compound	space group	case	functional	remark	result
Ta2N	P-31m	dissolved W, rich limits set by the pure elements or spontaneous vacancies, ignoring other compounds	optB86b-vdW on r2SCAN geometries	the same calculation in r2SCAN missed its lab check	equilibrium activation energy for diffusion by the Ta vacancy mechanism, relative to its most stable site (Ta-rich limit) 6.11 eV; activation energy for Ta-vacancy-mediated diffusion at equilibrium under N-rich conditions, referenced to the most stable site 4.56 eV
Ta$_{4}$N$_{3}$	No. 139	Mo in solid solution, an ordered alloy, rich limits set by the pure elements or spontaneous vacancies, ignoring other compounds	RPBE on r2SCAN geometries	the same calculation in r2SCAN missed its lab check	equilibrium activation energy for diffusion by the Ta vacancy mechanism, relative to its most stable site (Ta-rich limit) 4.37 eV; activation energy for Ta-vacancy-mediated diffusion at equilibrium under N-rich conditions, referenced to the most stable site 4.28 eV
TaSi$_{2}$	No. 180	Au in solid solution, rich limits set by the pure elements or spontaneous vacancies, ignoring other compounds	PBEsol on r2SCAN geometries	the same calculation in r2SCAN missed its lab check; this route is in doubt	equilibrium activation energy for diffusion by the Ta vacancy mechanism, relative to its most stable site (Ta-rich limit) 11.44 eV; activation energy for Ta-vacancy-mediated diffusion at equilibrium under Si-rich conditions, referenced to the most stable site 7.08 eV
TaC	No. 225	Al in solid solution, rich limits set by the pure elements or spontaneous vacancies, ignoring other compounds	optB86b-vdW on r2SCAN geometries	the same calculation in r2SCAN missed its lab check	equilibrium activation energy for diffusion by the Ta vacancy mechanism, relative to its most stable site (Ta-rich limit) 8.22 eV; activation energy for C-vacancy-mediated diffusion at equilibrium under Ta-rich conditions, referenced to the most stable site 6.37 eV; activation energy for Ta-vacancy-mediated diffusion at equilibrium under C-rich conditions, referenced to the most stable site 7.62 eV; equilibrium activation energy for diffusion by the C vacancy mechanism, relative to its most stable site (C-rich limit) 8.15 eV